compound	space group	functional	remark	E_form [eV atom⁻¹]
WK2O2F4	No. 12	r2SCAN	-	-2.75
La2HfZrN2O4	C2	r2SCAN	-	-3.08
In2Cu4TiSc	No. 123	r2SCAN	-	-0.27
PdHf4	No. 139	revTPSS	doubtful: it includes the strain energy of another functional's geometry	-0.26
LaCuS2	P-421m	PBEsol	-	-1.37
NaRbTeBr6	No. 149	PET-MAD-S 1.6 (machine-learned potential)	-	-1.22
Au2MgSrGe2	No. 164	PBEsol	-	-0.55
AlNbTiC	No. 186	SCAN+rVV10	-	-0.75
CaLa2SnO6	R3	MACE-MPA-0 (machine-learned potential)	-	-3.00
BaCaNb2B8	Immm	LDA	doubtful: it includes the strain energy of another functional's geometry	-0.44
Al3AsSb2	No. 156	HSE06	-	-0.37
PdRh2	I4/mmm	HSE06	-	0.08